HSE06 hybrid DFT gives Re substituting for Nb (ReNb) in ferroelectric LiNbO₃ a r_min(Re–O), charge state q = +2 of 1.76 Å, a displacement of Re from the lattice site in charge state +2 of 0.08 Å, a r_min(Re–O), charge state q = +1 of 1.76 Å, a displacement of Re from the lattice site in charge state +1 of 0.08 Å, a r_min(Re–O), charge state q = 0 of 1.86 Å and a displacement of Re from the lattice site in charge state 0 of 0.10 Å.
r2SCAN meta-GGA gives a Ga atom (neighbours O at 1.85, 1.88, 1.90 and 1.92 Å; H at 1.91 Å; nearest metal Ga at 3.02 Å; 1.91 Å from the defect) at an O vacancy with one H 4.1 Å away (charge 0; as H on metal; the missing O was bonded to 1 In and 2 Ga; the metals nearest to the vacant site are In at 1.7 Å, Ga at 2.3 Å, Zn at 2.3 Å, Zn at 3.8 Å and Ga at 3.8 Å) in reduced-density amorphous InGaZnO₄ (ρ = 4.75 g cm⁻³) (remark: a learned potential made the glass; this form is never the stable one in HSE06) an atomic s spin population ρ_s in the PAW sphere of 0.003 electrons, a spin-up minus spin-down p occupancy of the atom's PAW sphere of 0.004 electrons and a d-orbital spin population in the atom's PAW sphere of 0.002 electrons.
r2SCAN meta-GGA gives CoAl (#221) (sheared along [11-1] on (123), cell otherwise free to relax) (remark: run without spin, though a magnetic state lies lower at the highest stress) a true shear stress at a shear strain of 1.4% of 1.80 GPa, a true shear stress at a shear strain of 3.5% of 4.56 GPa, a true shear stress at a shear strain of 7% of 8.90 GPa, a true shear stress at a shear strain of 10.5% of 12.7 GPa, a true shear stress at a shear strain of 14% of 16.1 GPa and a true shear stress at a shear strain of 17.5% of 18.6 GPa.
r2SCAN meta-GGA predicts that the N–Ga complex (NO–GaSn) in cassiterite (SnO₂) (charge +4, C1 symmetry, atom: the defect's N, with 2 O as neighbours) has an Einstein frequency along the stiffest axis (all other atoms fixed) of 977 1/cm, a second-highest vibrational wavenumber from the single-atom partial Hessian (all other atoms frozen) of 950 1/cm and a lowest vibrational wavenumber from the single-atom partial Hessian (all other atoms frozen) of 352 1/cm.
r²SCAN ΔSCF on r²SCAN+rVV10 geometries predicts that a surface Ta atom (bonded to 5 N, and to O of the adsorbate; 0.7 Å below the adsorbate-free surface's top heavy atom; one of 2 alike) beside intact adsorbed W(CO)6 on bare cubic TaN(100), distorted (coverage 0.65 per nm²) (remark: its lab check passed, but had no case like this; the thin slab distorts; the surface is metastable, as it has a lower form; a lower magnetic state wasn't used; the slab is probably too thin, so it may be 0.4 eV off) has a ΔE_B(Ta 4f7/2) relative to the substrate line of 0.08 eV, a Ta 4f7/2 initial-state shift vs. the substrate line of -0.03 eV and a relaxation contribution to the Ta 4f7/2 chemical shift with respect to the substrate peak of 0.11 eV.
RPBE gives a dangling bond on an N atom bonded to two Ga and one Al, near Si₃N₄/polar-Al₀.₂₅Ga₀.₇₅N interfaces (0.8 Å into the Al0.25Ga0.75N from interface 2, the N face, (000-1), of Al0.25Ga0.75N against Si3N4, total charge 0, reaction: N-H → bare N + H on a nearby anion) (remark: one path at one site in one model; not checked against measurements) an activation barrier in the forward direction of 1.43 eV, a reverse reaction barrier of 0.50 eV and a ΔE_rxn of 0.93 eV.
BEEF-vdW on rev-vdW-DF2 geometries gives an ordered monolayer of the silanetriol C4H12O3Si (O-H* + R-Si(OH)3 → O-Si(OH)2R* + H2O, R = butyl) on hydroxylated wurtzite ZnO(0001), with 5.6 bridging OH per nm² (molecules packed at 3.7 per nm², 2 to a cell) (remark: this kind of calculation missed its lab check; the polar slab has an unscreened field; such changes were mostly too negative; the silanes aren't cross-linked; protons moved, so the layer isn't quite the equation's product; includes a rearrangement of the surface) a vacuum level shift ΔE_vac on coating, excluding band bending of 2.12 eV.
HSE06 on r²SCAN geometries gives a Ga atom (bonded to 5 O; 3.96 Å from the defect) (the higher in coupling of 2 such) at an O vacancy (charge +2; the missing O was bonded to 4 In; nearest metals In at 2.2 Å, In at 2.4 Å, In at 2.6 Å, In at 2.7 Å and In at 3.5 Å) in amorphous In-Ga oxide (In:Ga = 2:1) (remark: such values missed their lab check; a learned potential made the glass) a C_Q (e²qQ/h) of ⁷¹Ga of -18.4 MHz.
B3LYP-D4/C-PCM predicts that the transition state in the aqueous cleavage of the Ge-Si bond of GeH2(SiH3)-SiH3 (a cluster model of SiGe) by HF (no further explicit waters, etchant at 1 mol/L, direct path with no adduct; at this point: Ge-F forms, Ge-Si breaks and H transfer) has a r(Ge–Si_leaving) of 2.748 Å, an abs(ν_imag) of 675 1/cm, a r(Ge–F, forming) of 2.744 Å and an entering group–reaction centre–leaving group angle of 67 degrees.
DFT (PBEsol) predicts that adsorbed I* on the (100) facet of Cu (#225) ((9 -1 1) vicinal without reconstruction, 11.4 Å wide terraces separated by steps running along [011], step-bound I with bonds to 2 edge Cu and 2 terrace Cu, I–I spacing 7.6 Å along the step) (remark: converged only to about 0.04 eV) has a work function change relative to the clean surface of -0.11 eV.
RPBE//rev-vdW-DF2 gives the reaction Ti(N(CH3)2)4* → Ti(CH3NCH2)(N(CH3)2)3* + H* on Si-terminated C54-TiSi2(111) precovered with 7.7 CH3 per nm² (1.82 nm² cell) (remark: the surface itself rearranges; the reactant is unbound in this method, so this means little) an E_TS − E_IS, with the adsorbed reactant as initial state of 2.11 eV.
r2SCAN meta-GGA gives an In atom (neighbours O at 2.08, 2.11, 2.14, 2.17 and 2.20 Å; nearest metal Zn at 3.06 Å; 4.86 Å from the defect) at an O vacancy with one H 2.7 Å away (charge 0; as H on metal; the missing O was bonded to 2 In and 2 Zn; the metals nearest to the vacant site are In at 2.0 Å, Zn at 2.0 Å, In at 2.2 Å, Zn at 2.7 Å and Ga at 3.6 Å) in non-crystalline In–Ga–Zn oxide with [In]:[Ga]:[Zn] = 5:1:6 (remark: a learned potential made the glass; this form is never the stable one in HSE06) an atomic s spin population ρ_s in the PAW sphere of 0.001 electrons, a spin-up minus spin-down p occupancy of the atom's PAW sphere of 0.001 electrons and a d-orbital spin population in the atom's PAW sphere of 0.000 electrons.
r2SCAN meta-GGA predicts that a Ga atom (bonded to 4 O; to 5 O without the defect; 2.05 Å from the defect) at an O vacancy (charge 0; the missing O was bonded to 3 Ga; nearest metals Ga at 1.5 Å, Ga at 1.6 Å, Ga at 2.1 Å, Ga at 3.3 Å and Ga at 3.4 Å) in amorphous ternary oxide containing indium and gallium in a mole ratio of 1 to 5 (remark: not checked against measurements; a learned potential made the glass; with the core hole its sign may differ) has an initial-state Ga 1s core-level binding energy shift relative to the Ga average in the defect-free film of 0.52 eV and an initial-state chemical shift of the Ga 1s XPS binding energy from the same atom's defect-free value of 0.42 eV.
CCSD(T)//ωB97X-D3(BJ) gives RhCl(CO)₂ + CH₃C(O)OH → Rh(CH₃C(O)O)(CO)₂ + HCl (protonolysis, gas phase) (remark: the same calculation in ωB97M-V missed its lab check on activation energies; its basis overbinds saddles with such heavy atoms, so the barrier is probably too low) a 298 K activation enthalpy for the singlet channel measured from the separated-reactant asymptote of -29.1 kJ mol⁻¹.
B2GP-PLYP-D3(BJ)//ωB97X-D3(BJ) gives the gas-phase ion-pair formation e⁻ + Nb(tBu)Cl₄ → NbCl₄⁻ + tBu⁺ + e⁻ (remark: not checked against measurements) a thermodynamic threshold (T = 0 K) of 5.61 eV.
optB88-vdW//rev-vdW-DF2 predicts that AlH2(N(CH3)3) adsorbed on Al-terminated Ni2Al3(10-11) (remark: the same calculation in rev-vdW-DF2 missed its lab check) has an energy of formation from Al(s), CH₄(g), NH₃(g) and H₂(g) of 0.88 eV.
DD-PBE0 on HSE06 geometries gives the Ti–Al complex (TiHf–AlHf) in HfO₂ (#29) (charge 0, spin 1/2, about C1 symmetry, nucleus: O with 1 Ti at 1.84 Å and 2 Hf at 2.23 to 2.37 Å, 2.76 Å from the atom with the most spin) (remark: a lower, rearranged state exists; the electron may be partly the host's own) an isotropic ¹⁷O hyperfine constant A_iso of -6.74 MHz, a ¹⁷O dipolar hyperfine coupling T (A∥ = a_iso + 2T) of -5.96 MHz, a C_Q(¹⁷O) of 2.00 MHz and a Voronoi spin population of the atom of 0.034 electrons.
HSE06 hybrid DFT predicts that the Cr interstitial (Crᵢ) in zinc blende Si₀.₅Ge₀.₅ (an ordered alloy, charge +1, spin 5/2, about Td symmetry, nucleus: Ge with 4 Si at 2.39 to 2.40 Å, 4.9 Å from the atom with the most spin, mean of 4 alike) (remark: the isotropic part lacks core polarization) has an isotropic component of the germanium-73 hyperfine tensor of -1.98 MHz and a uniaxial part (A∥ − A_iso)/2 of the Ge-73 hyperfine tensor of -0.07 MHz.
r2SCAN meta-GGA predicts that a Zn atom (bonded to 4 O and 1 H; to 4 O without the defect; 1.84 Å from the defect) at an O vacancy holding one H (charge -1; as H on metal; the missing O was bonded to 3 In and 1 Zn; nearest metals In at 1.9 Å, In at 2.1 Å, In at 2.6 Å, Zn at 2.7 Å and In at 2.9 Å) in amorphous In-Zn oxide (In:Zn = 2:1) (remark: not checked against measurements; a learned potential made the glass; it may ionize in a larger cell; metals trap two of the electrons, and in HSE06 such forms are almost never as stable as charge +1; without the cell's charged background, about 0.2 eV higher per unit of positive charge; with the core hole its sign may differ) has an initial-state Zn 1s core-level binding energy shift relative to the Zn average in the defect-free film of 0.43 eV and an initial-state chemical shift of the Zn 1s XPS binding energy from the same atom's defect-free value of -0.19 eV.
r2SCAN meta-GGA predicts that a Ga atom (bonded to 5 O at 1.87 to 2.10 Å) in non-crystalline In–Ga–Zn oxide with [In]:[Ga]:[Zn] = 2:3:1 (quenched structure 8, no defects) (remark: such values missed their lab check; a learned potential made the glass; the sign means little, as η is near 1) has a C_Q (e²qQ/h) of ⁷¹Ga of 13.9 MHz and an asymmetry parameter η of the electric field gradient tensor of 0.98.
HISS gives Cr on Ti's site in rutile TiO2 (P42/mnm) (net spin 1 μB at charge +1 and 2 μB at charge 0) (remark: depends on the cell's size; the host also self-traps holes; such barriers missed their lab check, and real ones can be far lower) a classical activation energy for hole capture at charge 0, from the CC diagram of 0.03 eV and a Marcus barrier height for hole trapping at the defect with charge 0 of 0.03 eV.
rev-vdW-DF2 gives the elementary step RhCl(CO)₂* + B* → Rh(CO)₂* + BCl* on Rh(100) (remark: this method missed its lab check) an activation energy relative to the separately adsorbed reactants of 0.71 eV.
HSE06 hybrid DFT predicts that the Sn–Ga complex (SnSi–GaSi) in diamond cubic Si (most favourable atomic arrangement for each defect charge) has an Ω_rel for q = +1 with E_F at the valence-band maximum of 15.3 Å3, a ΔV_rel (q = +1, E_F = E_C) of 12.5 Å3, a gradient of formation energy against tensile biaxial strain, (001) plane, charge +1, p-type limit (E_F at VBM) of -118 meV/%, a lowest slope of formation energy vs. tensile strain among defect orientations, uniaxial stress along [110], charge +1, Fermi level at the valence band maximum of -107 meV/% and a formation energy change per unit tensile strain under [110] uniaxial stress, highest value over orientations, q = +1, E_F at the valence band maximum of -4 meV/%.
rev-vdW-DF2 on r²SCAN+rVV10 geometries predicts that the reaction Si-C + H2S → Si-SH + H-C of one molecule with one Si-C bond in non-crystalline silicon oxycarbide containing 9 atom % C but no H (simulation cell Si₄₂C₁₀O₆₄) (r(Si–C) = 1.97 Å, one bond chosen for a low product energy, attacked SiO_3C_1, leaving CSi_4, angles to the bond 100°, 110°, 111°) (remark: barely checked against measurements; the glass is a bond-switching model; probably about 0.2 eV too low, to judge by coupled cluster on molecules; the highest of 2 saddles) has a transition state energy E_TS (referenced to the free gas and pristine glass) of 1.73 eV and an E_TS − E(lowest state of the molecule beside the bond) of 2.17 eV.